First-principles data

compound & system & functional & remark & result \\
\hline
amorphous phase of In-Ga-Zn-O with 1:1:4 cation stoichiometry & In atom (neighbours O at 2.10, 2.11, 2.12, 2.16 and 2.20 Å; nearest metal Zn at 3.03 Å; 5.16 Å from the defect) at an O vacancy (charge +1; the missing O was bonded to 1 In, 1 Ga and 2 Zn; nearest metals Ga at 1.8 Å, Zn at 2.0 Å, In at 2.5 Å, Zn at 2.6 Å and Ga at 3.2 Å) & r²SCAN & a learned potential made the glass; this form is never the stable one in HSE06 & l = 0 component of the spin population in the atom's PAW augmentation sphere 0.001 electrons; p spin population ρp inside the atom's PAW sphere 0.001 electrons; nd↑ − nd↓ in the atom's PAW sphere 0.001 electrons \\
amorphous phase of In-Ga-Zn-O with 3:1:1 cation stoichiometry & In atom (neighbours O at 2.11, 2.16, 2.17, 2.17, 2.22 and 2.35 Å; nearest metal Zn at 2.95 Å; 3.39 Å from the defect) at an O vacancy holding one H (charge 0; as H on metal; the missing O was bonded to 3 In and 1 Ga; nearest metals Ga at 1.6 Å, In at 2.3 Å, In at 2.5 Å, In at 3.6 Å and Ga at 3.8 Å) & r²SCAN & a learned potential made the glass; it may ionize in a larger cell; this form is never the stable one in HSE06 & l = 0 component of the spin population in the atom's PAW augmentation sphere 0.004 electrons; p spin population ρp inside the atom's PAW sphere 0.004 electrons; nd↑ − nd↓ in the atom's PAW sphere 0.002 electrons \\
amorphous phase of In-Ga-Zn-O with 1:4:1 cation stoichiometry & Ga atom (neighbours O at 1.81, 1.83 and 1.88 Å; nearest metal Zn at 2.88 Å; 1.75 Å from the defect) with the most spin in its sphere at an O vacancy holding one H (charge 0; as H on metal; the missing O was bonded to 1 In, 1 Ga and 1 Zn; nearest metals Ga at 1.7 Å, In at 1.8 Å, Zn at 2.1 Å, Ga at 3.5 Å and Zn at 3.6 Å) & LAK on r²SCAN geometries & a learned potential made the glass; it may ionize in a larger cell; this form is never the stable one in HSE06 & l = 0 component of the spin population in the atom's PAW augmentation sphere 0.063 electrons; p spin population ρp inside the atom's PAW sphere 0.078 electrons; nd↑ − nd↓ in the atom's PAW sphere 0.009 electrons \\
gallium zinc oxide (amorphous, 1 Ga per 5 Zn) & Zn atom (neighbours O at 1.87, 1.92, 2.16 and 2.20 Å; nearest metal Zn at 2.84 Å; 4.93 Å from the defect) at an O vacancy (charge +1; the missing O was bonded to 4 Zn; nearest metals Zn at 1.6 Å, Zn at 2.1 Å, Zn at 2.7 Å, Zn at 2.7 Å and Ga at 3.2 Å) & LAK on r²SCAN geometries & a learned potential made the glass; this form is never the stable one in HSE06 & l = 0 component of the spin population in the atom's PAW augmentation sphere 0.002 electrons; p spin population ρp inside the atom's PAW sphere 0.002 electrons; nd↑ − nd↓ in the atom's PAW sphere 0.002 electrons \\
gallium zinc oxide (amorphous, 1 Ga per 1 Zn) & Zn atom (neighbours O at 1.91, 1.96 and 1.97 Å; nearest metal Zn at 2.85 Å; 2.38 Å from the defect) at an O vacancy holding one H (charge 0; as H on metal; the missing O was bonded to 1 Ga and 3 Zn; nearest metals Ga at 1.9 Å, Zn at 2.4 Å, Zn at 2.6 Å, Ga at 2.8 Å and Zn at 2.9 Å) & LAK on r²SCAN geometries & a learned potential made the glass; this form is never the stable one in HSE06 & l = 0 component of the spin population in the atom's PAW augmentation sphere 0.031 electrons; p spin population ρp inside the atom's PAW sphere 0.038 electrons; nd↑ − nd↓ in the atom's PAW sphere 0.009 electrons \\
amorphous phase of In-Ga-Zn-O with 1:3:2 cation stoichiometry & In atom (neighbours O at 2.04, 2.07, 2.11, 2.15 and 2.34 Å; nearest metal Ga at 3.25 Å; 5.06 Å from the defect) at an O vacancy (charge +1; the missing O was bonded to 1 In and 2 Zn; nearest metals In at 2.0 Å, Zn at 2.0 Å, Zn at 2.5 Å, In at 3.4 Å and In at 3.4 Å) & r²SCAN & a learned potential made the glass; this form is never the stable one in HSE06 & l = 0 component of the spin population in the atom's PAW augmentation sphere 0.002 electrons; p spin population ρp inside the atom's PAW sphere 0.000 electrons; nd↑ − nd↓ in the atom's PAW sphere 0.000 electrons \\
In2O3 (amorphous) & In atom (neighbours O at 2.04, 2.09 and 2.19 Å; nearest metal In at 3.19 Å; 2.46 Å from the defect) with the most spin in its sphere at an O vacancy holding one H (charge 0; as H on metal; the missing O was bonded to 3 In; nearest metals In at 2.1 Å, In at 2.5 Å, In at 2.5 Å, In at 3.3 Å and In at 3.6 Å) & LAK on r²SCAN geometries & a learned potential made the glass; it may ionize in a larger cell; this form is never the stable one in HSE06 & l = 0 component of the spin population in the atom's PAW augmentation sphere 0.175 electrons; p spin population ρp inside the atom's PAW sphere 0.111 electrons; nd↑ − nd↓ in the atom's PAW sphere -0.009 electrons \\
Ga2O3 (amorphous) & Ga atom (neighbours O at 1.84, 1.89, 1.91 and 1.94 Å; nearest metal Ga at 2.72 Å; 1.71 Å from the defect) at an O vacancy (charge +1; the missing O was bonded to 3 Ga; nearest metals Ga at 1.7 Å, Ga at 1.7 Å, Ga at 2.5 Å, Ga at 3.1 Å and Ga at 3.1 Å) & HSE06 on r²SCAN geometries & a learned potential made the glass; this form is never the stable one in HSE06 & l = 0 component of the spin population in the atom's PAW augmentation sphere 0.043 electrons; p spin population ρp inside the atom's PAW sphere 0.051 electrons; nd↑ − nd↓ in the atom's PAW sphere 0.019 electrons \\
gallium zinc oxide (amorphous, 5 Ga per 1 Zn) & O atom (neighbours Ga at 1.84 Å (which has 4 O), Ga at 1.86 Å (3 O), Zn at 1.94 Å (4 O); 3.36 Å from the defect) at an O vacancy holding one H (charge 0; as H on metal; the missing O was bonded to 3 Ga; nearest metals Ga at 1.7 Å, Ga at 2.2 Å, Ga at 2.3 Å, Zn at 3.2 Å and Ga at 3.5 Å) & HSE06 on r²SCAN geometries & a learned potential made the glass; this form is never the stable one in HSE06 & l = 0 component of the spin population in the atom's PAW augmentation sphere 0.008 electrons; p spin population ρp inside the atom's PAW sphere 0.048 electrons \\
indium zinc oxide (amorphous, 1 In per 2 Zn) & Zn atom (neighbours O at 2.00, 2.01, 2.03, 2.31, 2.33 and 2.45 Å; nearest metal Zn at 2.81 Å; 4.63 Å from the defect) at an O vacancy (charge +1; the missing O was bonded to 2 In and 1 Zn; nearest metals Zn at 1.7 Å, In at 1.8 Å, In at 2.3 Å, In at 3.3 Å and Zn at 3.6 Å) & r²SCAN & a learned potential made the glass; this form is never the stable one in HSE06 & l = 0 component of the spin population in the atom's PAW augmentation sphere 0.001 electrons; p spin population ρp inside the atom's PAW sphere 0.001 electrons; nd↑ − nd↓ in the atom's PAW sphere 0.002 electrons \\
gallium zinc oxide (amorphous, 2 Ga per 1 Zn) & Ga atom (neighbours O at 1.86, 1.86, 1.89 and 1.99 Å; nearest metal Ga at 3.05 Å; 3.23 Å from the defect) at an O vacancy (charge +1; the missing O was bonded to 3 Ga; nearest metals Ga at 1.6 Å, Ga at 1.9 Å, Ga at 2.1 Å, Zn at 3.2 Å and Ga at 3.2 Å) & LAK on r²SCAN geometries & a learned potential made the glass; this form is never the stable one in HSE06 & l = 0 component of the spin population in the atom's PAW augmentation sphere 0.003 electrons; p spin population ρp inside the atom's PAW sphere 0.003 electrons; nd↑ − nd↓ in the atom's PAW sphere 0.001 electrons \\
indium gallium oxide (amorphous, 2 In per 1 Ga) & In atom (neighbours O at 2.08, 2.11, 2.14, 2.29 and 2.31 Å; nearest metal In at 3.06 Å; 2.13 Å from the defect) at an O vacancy (charge +1; the missing O was bonded to 4 In; nearest metals In at 1.9 Å, In at 2.1 Å, In at 2.3 Å, In at 2.5 Å and Ga at 3.4 Å) & HSE06 on r²SCAN geometries & a learned potential made the glass; it may ionize in a larger cell; this form is never the stable one in HSE06 & l = 0 component of the spin population in the atom's PAW augmentation sphere 0.036 electrons; p spin population ρp inside the atom's PAW sphere 0.027 electrons; nd↑ − nd↓ in the atom's PAW sphere 0.009 electrons \\